Simulation summary

[r2SCAN + spin-orbit coupling] Lu2Ni2In (Cmmm), in the setting with a < b (remark: not checked against measurements): G/A (ballistic) across (111) = 0.668 ×10¹⁵ S/m², mean ballistic G/A, averaged over all planes = 0.557 ×10¹⁵ S/m²